DFT results

Formula  Space group  System  Theory  Remark  Result
silicon carbide (SiC)  P6₃mc, No. 186  interstitial nitrogen at the basal 90° Shockley partial with an silicon core, 4H polytype, Burgers vector 1/3⟨1-100⟩, line along ⟨11-20⟩, glide plane (0001), core structure: glide set, with the single-period reconstruction, one defect per 12.3 Å of line  HSE06 on r2SCAN geometries  the same calculation in r2SCAN missed its lab check in Si  segregation energy to the dislocation for charge state 0, sign chosen so that positive means attraction 3.65 eV; segregation energy to the dislocation for charge state +1, sign chosen so that positive means attraction 4.13 eV; segregation energy to the dislocation for charge state -1, sign chosen so that positive means attraction 3.73 eV
GaAs  F-43m  interstitial Zn at the perfect screw dislocation, Burgers vector 1/2⟨110⟩, line along ⟨110⟩, core structure: glide set, reconstructed with a double period, one defect per 16.0 Å of line  HSE06 on r2SCAN geometries  the same calculation in r2SCAN missed its lab check in Si  segregation energy to the dislocation with E_F at VBM + 0.17 eV, sign chosen so that positive means attraction 1.14 eV; segregation energy to the dislocation with E_F at VBM + 1.16 eV, sign chosen so that positive means attraction 2.37 eV